Computed values

The band of the symmetric Si-C stretch of CH3 bonded to Si (mixed with the motion of the slab's own bonds; one mode per cell) at the reacting site after the step SiMe3(NMe2) → SiMe3* + NMe2* on bare α-quartz SiO2(0001), closed by siloxane bridges (1.4 nm² cell) was studied in rev-vdW-DF2 (remark: not checked against measurements; the product may have lower forms; less sure, as it couples to atoms that were held), where its I_IR per cell (E ⊥ surface) equals 8.8 km/mol.